First-principles data

1. Al2SnTe (space group I-42d): PBEsol elastic constant C13 34.16 GPa, elastic constant C33 67.88 GPa, elastic constant C44 29.22 GPa, Poisson's ratio (Hill average) 0.282, longitudinal speed of sound in a polycrystal 4.285 km/s, transverse speed of sound in a polycrystal 2.361 km/s
2. Sc2MnRu2Sn (space group P-3m1): PBEsol elastic constant C13 95.00 GPa, elastic constant C33 238.0 GPa, elastic constant C44 70.08 GPa, largest spin moment on one atom 3.010 μB, Poisson's ratio (Hill average) 0.290, longitudinal speed of sound in a polycrystal 5.499 km/s